Relaxed structures from a DFT study of these cases, among others:
- the removal of one surface atom as Pt(g) on bare Pt(111)
- the reaction 1/2 Br2(g) → Br(surface) on initially bare Pt(111), after adsorbing 1.2 Br per nm²
- the reaction Br(g) → Br(surface) on initially bare Pt(111), after adsorbing 1.2 Br per nm²
- the reaction HBr(g) → Br(surface) + 1/2 H2(g) on initially bare Pt(111), after adsorbing 1.2 Br per nm²
- the removal of one surface atom as Pt(g) on initially bare Pt(111), after adsorbing 1.2 Br per nm²
- the removal of one surface atom as PtBr2(g) on initially bare Pt(111), after adsorbing 3.7 Br per nm²
- the reaction 1/2 Br2(g) → Br(surface) on initially bare Pt(111), after adsorbing 3.7 Br per nm²
- the reaction Br(g) → Br(surface) on initially bare Pt(111), after adsorbing 3.7 Br per nm²

They can include metastable forms and reference structures, such as a clean host or a free molecule. Learned potentials proposed many of the starting structures, and made any amorphous part.

The surface at one coverage (Br4Pt60), relaxed in r2SCAN+rVV10 with the first 24 atoms held:
64
Lattice="9.615 0 0 -4.8075 8.3268 0 0 0 29" pbc="T T F"
Pt 3.205 0 2
Pt 8.012 0 2
Pt 0.801 1.388 2
Pt 5.609 1.388 2
Pt -1.603 2.776 2
Pt 3.205 2.776 2
Pt 0.801 4.163 2
Pt 5.609 4.163 2
Pt -1.603 5.551 2
Pt 3.205 5.551 2
Pt -4.006 6.939 2
Pt 0.801 6.939 2
Pt 1.603 0 4.266
Pt 6.41 0 4.266
Pt -0.801 1.388 4.266
Pt 4.006 1.388 4.266
Pt 1.603 2.776 4.266
Pt 6.41 2.776 4.266
Pt -0.801 4.163 4.266
Pt 4.006 4.163 4.266
Pt -3.205 5.551 4.266
Pt 1.603 5.551 4.266
Pt -0.801 6.939 4.266
Pt 4.006 6.939 4.266
Pt 0 0 6.506
Pt 4.807 0 6.506
Pt 2.404 1.388 6.549
Pt 7.211 1.388 6.549
Pt 0 2.776 6.506
Pt 4.808 2.775 6.506
Pt -2.404 4.163 6.506
Pt 2.404 4.163 6.506
Pt 0 5.551 6.548
Pt 4.808 5.551 6.549
Pt -2.404 6.939 6.506
Pt 2.404 6.939 6.506
Pt 0.782 1.386 8.772
Pt 5.589 1.386 8.772
Pt -1.594 2.79 8.772
Pt 3.214 2.791 8.773
Pt 0.81 4.146 8.771
Pt 5.617 4.145 8.772
Pt -1.622 5.549 8.77
Pt 3.186 5.549 8.772
Pt -3.997 6.954 8.772
Pt 0.81 6.954 8.771
Pt -1.594 8.309 8.771
Pt 3.213 8.309 8.772
Pt -0.749 1.383 11.044
Pt 4.058 1.384 11.045
Pt 1.573 2.818 11.044
Pt 6.381 2.818 11.044
Pt -0.831 4.111 11.044
Pt 3.976 4.111 11.046
Pt -3.153 5.547 11.043
Pt 1.654 5.548 11.044
Pt -0.83 6.981 11.043
Pt 3.978 6.982 11.044
Pt -3.235 8.274 11.045
Pt 1.572 8.274 11.044
Br 2.402 1.378 13.078
Br 7.208 1.382 13.078
Br -0.002 5.543 13.078
Br 4.799 5.54 13.078
